Calculated properties

dissociation of adsorbed CH$_3$C(CH$_2$)OH into adsorbed CH$_3$C(CH$_2$)O and H on Pt(111); rev-vdW-DF2 (remark: not checked against measurements); ΔE$_{rxn}$ (species adsorbed separately): 0.12 eV
Si(100)-(2×1), with one Cl on each dimer atom, etch step (*Si)2(*SiCl)CCl → the surface without it + CCl2(g) (CCl2 leaving, with its neighbour's Cl; C in place of the reacting Si atom), 1.18 nm² cell; RPBE//r2SCAN+rVV10 (remark: r2SCAN+rVV10 missed its lab check on desorption; for the first to leave a perfect terrace; other bonds change too); reaction energy ΔE with the products at infinite separation: 5.84 eV
AlFI(ads) → AlF(ads) + I(ads) on Al-terminated NiAl(100); r2SCAN+rVV10//rev-vdW-DF2 (remark: this method puts whole depositions too far uphill); ΔE$_{rxn}$ (species adsorbed separately): -0.72 eV
reaction AlH(CH3)2* → Al(CH3)2* + H* on Al-terminated θ-CuAl2(001) precovered with 2.2 hfac per nm², 1.83 nm² cell, hfac: hexafluoroacetylacetonate; rev-vdW-DF2 (remark: this method puts whole depositions too far uphill; the layer rearranges into a lower form than its reference; the layer has a lower arrangement that the search missed; the search may have missed a lower arrangement of the layer); ΔE$_{rxn}$ (species adsorbed separately): 0.22 eV
reaction AlH(Cp)* → AlH* + (Cp)* on Al/Ru-terminated RuAl(110); r2SCAN+rVV10//rev-vdW-DF2 (remark: this method puts whole depositions too far uphill; an adsorbate's ring lies on the surface, and has nearly left its metal; the slab's lower magnetic state isn't used); ΔE$_{rxn}$ (species adsorbed separately): -0.16 eV
reaction Ir(EtCp)(cod)* → Ir(cyclo[C(CH2CH2)CHCHCHCH])(cod)* + H* on Ir(100), cod: 1,5-cyclooctadiene; rev-vdW-DF2 (remark: this method puts whole depositions too far uphill; an adsorbate's ring lies on the surface, and has nearly left its metal); ΔE$_{rxn}$ (species adsorbed separately): -3.37 eV
reaction Me-amd* → CH3NC(CH3)NCH2* + H* on Al-terminated Ni2Al3(10-11), Me-amd: N,N'-dimethylacetamidinate; rev-vdW-DF2 (remark: not checked against measurements); ΔE$_{rxn}$ (species adsorbed separately): -0.20 eV
surface reaction NH$_3$(ads) + O(ads) → NH$_2$(ads) + OH(ads) on Rh(111) bearing 11.9 preadsorbed O per nm², 1.01 nm² of surface per periodic cell; optB88-vdW//rev-vdW-DF2 (remark: not checked against measurements); ΔE$_{rxn}$ (species adsorbed separately): 0.93 eV